| compound | space group | functional | mean atomic volume [Å³/atom] |
|---|---|---|---|
| tetragonal RhCu | P4/mmm, tetragonal | DFT (PBEsol) | 12.6 |